Computed values

| Crystal | Space group | Case | Functional | Remark | Result |
|---|---|---|---|---|---|
| HfZrO4 | Pc, no. 7 | Ga at the Hf position neighboring Ti at the Hf position, polar orthorhombic phase, Hf and Zr in alternate (001) planes, charge 0, spin 1/2, about C1 symmetry, nucleus: Zr with 7 O at 2.03 to 2.29 Å, 3.53 Å from the atom with the most spin | r2SCAN on HSE06 geometries | hardly checked against measurements for such a metal; a lower, rearranged state exists; the isotropic part lacks core polarization; in a test radical the isotropic part was over 25% off the all-electron value | axial ⁹¹Zr hyperfine coupling b (A∥ = a + 2b) -0.50 MHz |
| AlI3 adsorbed on the (110) face of IrAl terminated by both aluminum and iridium and already bearing 15.6 iridium adatoms per square nanometer | - | 1.02 nm² cell | rev-vdW-DF2 | this method missed its lab check on clean surfaces; a bond is so stretched that an adsorbate may be little more than its pieces; an adsorbed state may be short-lived; it may split as it lands | adsorption energy (negative if bound) -3.73 eV |
| α-quartz SiO2 | P3221 | Cd on Si's site, charge +2, spin 2, about C2 symmetry, nucleus: Si with 4 O at 1.58 to 1.68 Å, 1.68 Å from the atom with the most spin, mean of 4 alike | PBEsol on HSE06 geometries | a lower, rearranged state exists; the ground state is unsure | net spin on the atom (in its Voronoi cell) -0.011 electrons |
| beta-Si3N4 | - | Ge at the Si position neighboring Ge at the Si position, charge -1, spin 1/2, about C1 symmetry, nucleus: Si with 4 N at 1.70 to 1.75 Å, 3.15 Å from the atom with the most spin | r2SCAN on HSE06 geometries | this charge is never the stable one; the isotropic part lacks core polarization | isotropic ²⁹Si hyperfine coupling a -22.6 MHz; axial ²⁹Si hyperfine coupling b (A∥ = a + 2b) -1.15 MHz |
| an extra Cl atom in amorphous Ru37Ta37N26 | - | in one cell, at the highest saddle of the easiest endless path, with nearby atoms Ru 2.23, Ru 2.26, Ta 2.37, Ta 2.40, Ru 2.48, Ta 2.90 Å away, without zero-point energy | PBEsol on rescaled r2SCAN geometries | not checked against measurements; an unconverged hop may be higher; for H in metallic glasses such barriers are mostly above the measured ones; a learned potential made the glass | activation energy of permeation (per atom, from Cl2 gas) 3.50 eV |
| reaction Hf(HN(CH3)2)(N(CH3)2)2CpN* → Hf(N(CH3)2)2CpN* + HN(CH3)2* on Hf/N-terminated HfN(100) | - | - | rev-vdW-DF2 | this method puts whole depositions too far uphill | reaction energy (each species adsorbed separately) -0.38 eV |
| Ti | P6_3/mmc, no. 194 | Pd substitutional | DFT-r2SCAN | not checked against measurements | solution energy (against bulk Pd) -0.83 eV |
| amorphous InGaO_x (In/Ga = 3/1) | - | O atom (bonded to 3 In and 1 Ga; 3.88 Å from the defect) at an O vacancy holding two H (charge 0; as two H on metals; the missing O was bonded to 4 In; nearest metals In at 2.2 Å, In at 2.2 Å, In at 2.2 Å, In at 2.4 Å and In at 3.7 Å) | HSE06 on r2SCAN geometries | such values missed their lab check; a learned potential made the glass; the sign means little, as η is near 1 | quadrupole coupling C_Q of ¹⁷O -3.40 MHz |
| Zn replacing Hf near the interface of an amorphous HfO2 layer on amorphous InGaZnO4 | - | 0.5 Å into the amorphous HfO2 from interface 2, at a site bonded to 8 O | DFT-HSE06 | one site in one model; includes a wider rearrangement of the stack; involves a charge at which the stack's own anions bond to each other; not converged with the cell's size; this method missed its lab check; includes rebonding | mass-weighted displacement ΔQ between the charge states (+2/0) 28.7 amu^½ Å |
| Si DB with N_2O backbonding near the Si4O5N2/Si(001) interface | - | 1.9 Å into the amorphous Si4O5N2 from interface 1, total charge 0, reaction: Si• + H2S → Si-SH + H | DFT-r2SCAN | one path at one site in one model; not checked against measurements | forward barrier 0.60 eV; reverse barrier 0.04 eV; reaction energy (final less initial state) 0.57 eV |
| single Au atom adsorbed on the Mo(110) surface at a biaxial tensile strain of 3% | - | - | r2SCAN+rVV10 | not checked against measurements | hopping diffusion barrier in the easiest direction 0.228 eV |
| C replacing O near the interface of an amorphous SiO2 layer on amorphous InGaZnO4 | - | 5.4 Å into the amorphous InGaZnO4 from interface 1 | DFT-HSE06 | one site in one model; the glass itself may hold the carrier; includes a wider rearrangement of the stack; a lower state of another sort isn't counted; an unsure charge correction; its depth differs with its charge; this method missed its lab check | transition level above valence band of amorphous InGaZnO4 (+6/+4) 2.27 eV |